compound	symmetry	case	method	remark	result
Pd7SnP2(110) surface	Fmmm	4.0 Å film	BEEF-vdW	doubtful: it includes the strain energy of another functional's geometry	surface energy 1.05 J/m2
AlB2-type yttrium disilicide	-	Sb substitutional on Y, 1 in 8	GGA-PBEsol	doubtful	substitution energy 4.10 eV
CaY3Pt8	P3m1	neutral Y vacancy (next to 12 Pt and 4 Y), 36-atom cell	r²SCAN	-	mean outward shift of the defect site's first shell of neighbours -0.085 Å; largest shift of a host atom 0.591 Å
Sc4S3	Cmmm	-	r²SCAN	-	lattice constant a 7.229 Å; lattice constant b 10.20 Å; lattice constant c 3.637 Å
L12 TiPd3	-	Pt substitutional on Pd, 2.08% Pt	GGA-PBEsol	-	density of states within about 0.4 eV of the Fermi level 0.876 states/eV per atom
ilmenite-type zinc tin trioxide	-	Sc substitutional on Zn, 1 in 8	MACE-MPA-0 (machine-learned potential)	-	substitution energy -4.92 eV
LaYAl2	P4/mmm	Ge substitutional on Al, 1 in 16	GGA-PBEsol	-	substitution energy -0.65 eV
Cu2NiIn	P4/nmm	-	SOGGA11	-	density of states within about 0.4 eV of the Fermi level 0.435 states/eV per atom
Co2Ni2IrAl5	C2/m	-	OFR2	doubtful: it includes the strain energy of another functional's geometry	energy of mixing from Co2Ni3Al5 and Co2Ir3Al5 in the C2/m structure 4.445 meV/atom
GaAlTeS	P3m1	Sb substitutional on Te, 1 in 9	r²SCAN+D3(BJ)	doubtful: the moment doesn't fit the electron count, so bands are partly filled on this k-mesh	net spin moment of the cell 0.556 μB; largest spin moment on one atom 0.089 μB
LuBiO4	C2/c	-	HSE	-	lattice constant a 7.214 Å; lattice constant b 11.02 Å; lattice constant c 5.193 Å
NiAuAgIn2(11-20) surface	P3m1	8.8 Å film	HSE	-	work function 4.35 eV
ordered SnS1.5Se0.5	Cm	2D form, 2 layers	HSE06@PBE	-	calculated band gap 1.75 eV
SnTiO3	P-1	Bi substituting for Sn, 1 in 6	PET-OMat-S (machine-learned potential)	-	substitution energy 1.21 eV
ZrTi2TaN	P4/mmm	-	HSE	-	density of states within about 0.4 eV of the Fermi level 0.497 states/eV per atom
Au7Cu2	P-62m	-	PET-OMAD-S (machine-learned potential)	-	bulk modulus 162 GPa
Cu3BiS4	P-43m	-	optPBE-vdW	-	volume 21.2 Å³/atom
Ba3Cu6Si2Ge	C2/m	-	r²SCAN	-	calculated band gap 0.00 eV
Ca3Cu4Ga4	I-43m	-	GGA-PBEsol	-	lowest optical phonon at the zone centre (negative if imaginary) 79.68 cm⁻¹
Sn4Si4CGe7	Pm	neutral Ge vacancy (site 2 of 7), 32-atom cell	LDA	-	density of states within about 0.4 eV of the Fermi level 0.257 states/eV per atom
Hf3S5Te	P31m	2D form, 4 layers	mBEEF	doubtful	ionization energy 6.18 eV
Si3CSn2	Cm	-	r²SCAN+SOC	-	volume 20.3 Å³/atom
Ni2In3	P-3m1	Ta substituting for In (6-fold site), 1 in 18	HSE	doubtful	substitution energy 1.07 eV
manganese distannide (MnSn2)	I4/mcm	Be substitutional on Sn, 1 in 16	HSE	doubtful	substitution energy 1.14 eV
Ni6SnTe2(100) surface	I4mm	5.6 Å film	r²SCAN+SOC	doubtful: it includes the strain energy of another functional's geometry	surface energy 1.21 J/m2
Cu8Sn(001) surface	I4/mmm	3.7 Å film	WC	-	calculated band gap 0.00 eV
MnFeBr4	R-3m	-	r²SCAN+rVV10	-	lattice constant a 3.769 Å; lattice constant c 37.47 Å
WMoSSe3	Pmc21	2D form, 3 layers	HSE06+D3	-	calculated smallest direct gap 1.595 eV
Cu2HgSiSeTe3	Cm	-	GGA-PBEsol	-	energy of formation -0.12 eV/atom
Mn5FeCo4	P4/mmm	-	GGA-PBEsol	-	density of states within about 0.4 eV of the Fermi level 0.963 states/eV per atom; spin polarisation near the Fermi level 72.09 %; largest spin moment on one atom 2.738 μB
MoFe2Pt3	P4/mmm	(101) surface, 10.5 Å film	WC	-	density of states within about 0.2 eV of the Fermi level 0.914 states/eV per atom; spin polarisation near the Fermi level -36.81 %; largest spin moment on one atom 3.261 μB
YMnFeSi2	I-4m2	-	mBEEF	doubtful: it includes the strain energy of another functional's geometry	energy of formation -0.58 eV/atom